formula  space group  system  functional  remark  result
alpha-quartz SiO2  P3221  C on Si's site next to a vacancy of O, charge +2, C1 symmetry, atom: the defect's C, with 3 O as neighbours  r2SCAN  further local modes may be missing  highest single-atom vibrational wavenumber with all other atoms frozen 1312 cm-1; Einstein-oscillator wavenumber ν̃_E for one atom vibrating along its second-stiffest axis in an otherwise rigid lattice 1272 cm-1; ν̃_E (softest axis, all other atoms fixed) 717 cm-1
CHCHNH* → CHCHN* + H* on Al/Ni-terminated NiAl(110)  -  -  optB88-vdW//rev-vdW-DF2  not checked against measurements  ΔE_rxn (species adsorbed separately) 0.29 eV
the gas-phase dissociation NsBu2 → CH3CH2CH(CH3)N + CH3CHCH2CH3  -  parent molecule: di-sec-butylaminyl radical  CCSD(T)//ωB97X-D3(BJ)  not checked against measurements  ΔE_diss(0 K) 3.20 eV
cubic GaSb  F-43m  coherent twin boundary with (111) as the twin plane, a rotation twin, with 2×10²⁰ free electrons per cm³  r2SCAN  not checked against measurements  fault energy per unit area 24.2 mJ/m²
reaction Mo(C6H6)2* → Mo(cyclo[CCHCHCHCHCH])(C6H6)* + H* on Si-terminated Mo3Si(110)  -  -  r²SCAN+rVV10//rev-vdW-DF2  the same calculation in rev-vdW-DF2 missed its lab check; the barrier may be too low, as DFT didn't follow the whole path  forward barrier E_a,fwd, referenced to the adsorbed reactant 0.68 eV; E_TS − E(gas-phase reactant) -0.43 eV
Fe/1H-WS2 free-standing monolayer with one S2 double vacancy, both S atoms of a column removed (one Fe atom)  -  -  rev-vdW-DF2 on r²SCAN+rVV10 geometries  not checked against measurements  penetration barrier through the sheet from the landing site 2.76 eV
InGaZnO4 in a low-density amorphous state at 4.75 g/cm³  -  Zn atom (bonded to 4 O at 1.94 to 2.03 Å), defect-free, quenched sample 4  r²SCAN with semicore states  such values missed their lab check; a learned potential made the glass  C_Q(⁶⁷Zn) 44.5 MHz
host-network oxygen near the interface of a-InGaZnO4 covered by a-Al2O3  -  2.4 Å into the amorphous InGaZnO4 from interface 1, total charge +1, reaction: O-H → H on another O, sought towards the channel's middle  HSE06  one path at one site in one model; may include a change elsewhere in the stack; the products have a lower arrangement; not checked against measurements  barrier height for the reverse reaction 0.28 eV; reaction energy (negative = exothermic) -0.07 eV
interstitial H in amorphous In-Ga-Zn-O with an In:Ga:Zn atomic ratio of 5:1:6  -  162-atom sample no. 7  r²SCAN + transition-state theory  a learned potential made the glass; the activation energy is too high, to judge by measurements  E_a from an Arrhenius fit of the defect diffusivity over 100–400 °C, charge state +1 1.08 eV; log10 of the frequency factor D_0 for diffusion in cm²/s, charge +1, 100–400 °C -1.5
gas-phase reaction AsH2(NEtMe) → AsH3 + MeN=CHMe  -  -  ωB97M-V  not checked against measurements  Δ‡H at 298 K (one step) 272.1 kJ/mol; activation Gibbs energy ΔG‡ at 298 K and 1 bar for a single step 272 kJ/mol; activation Gibbs energy ΔG‡ at 500 K and 1 bar for a single step 272 kJ/mol; activation Gibbs energy ΔG‡ at 700 K and 1 bar for a single step 272 kJ/mol; entropy of activation at 298 K and 1 bar (one step) -1 J/(mol K)
tetragonal (P42/nmc) HfO2 with Mg on 9.38% of the cation sites and compensating vacancies on 4.69% of the O sites  -  stress-free, one quasi-random Hf29Mg3O61 cell  LDA  not checked against measurements; the tetragonal cell is distorted, and is tetragonal only on average; nearer to cubic than to tetragonal  calculated E_g (counting any defect levels) 4.25 eV
gas-phase dissociative ionization e⁻ + MoCl(NMe2) → Mo(NMe2) + Cl⁺ + 2 e⁻  -  -  PBE0-D3(BJ)//ωB97X-D3(BJ)  not checked against measurements  thermodynamic threshold energy at 0 K 17.53 eV
substitutional La_Zr defect in an o-Hf0.5Zr0.5O2 stack with TiN(111) contacts on both sides and 5.6×10¹⁴ cm⁻² of additional O  -  2.9 Å from the electrode's outer plane at interface 2, at a site bonded to 6 O, 6.3×10¹³ per cm²  r2SCAN  one site in one model; not checked against measurements  defect formation energy at the Fermi energy of the electrode relative to double-hcp lanthanum and hcp zirconium -0.42 eV
gas-phase dissociation FeMe → Fe + CH3  -  -  B2GP-PLYP-D3(BJ)//ωB97X-D3(BJ)  not checked against measurements; spin-contaminated  ΔE_diss(0 K) 1.46 eV
pristine (100) surface of TiN  -  reaction [C4H9O3P]H* + RuCp2 → [C4H9O3P]Ru(C5H5)* + CpH (RuCp2 = bis(cyclopentadienyl)ruthenium) at a full inhibitor layer of butylphosphonic acid (bound by BuPO3H2 → PC4H10O3* + ½ H2; 5.6 per nm²), 1.78 nm² cell, gas at 10 Pa  transition-state theory on optB88-vdW//r²SCAN+rVV10  not checked against measurements; from a constrained structure, not a true saddle; with estimated vibrations  log10 γ (γ = reaction probability per collision) at 250 °C -85.4
C2H4 adsorbed on Si-terminated ZrSi2(021) (axes c < a < b)  -  -  r²SCAN+rVV10//rev-vdW-DF2  the same calculation in rev-vdW-DF2 missed its lab check  chemisorption or physisorption energy (negative if bound) -1.45 eV; energy of formation from CH4(g) and H2(g) 1.16 eV